DFT results

compound & space group & theory & remark & total magnetic moment per atom [μB per atom] \\
\hline
LiB₃₂N₃₂ & P3̄m1, No. 164 & r2SCAN+rVV10 & the magnetic order is undecided & 0.02 \\
Mg₃WO₆ & R3̄, No. 148 & r2SCANh & - & 0.00 \\
La₃AlTe₆ & Cmc2₁, No. 36 & r²SCAN & - & 0.00 \\
BaF2 & P4/nmm & r²SCAN & - & 0.00 \\